Computed values

With r2SCAN meta-GGA, we obtain for Sr2Ge2Si [I4_122] a volume of 27.9 Å³ per atom.